Simulation summary

Formula  Space group  Theory  Theoretical minimum direct band gap [eV]  Theoretical E<sub>gap</sub> with SO coupling [eV]
CaCu2ZrO4  P2/c  hybrid DFT (HSE06)  3.66  3.53
Cs3GdLu2O6  P63/mcm  hybrid DFT (HSE06)  4.17  3.90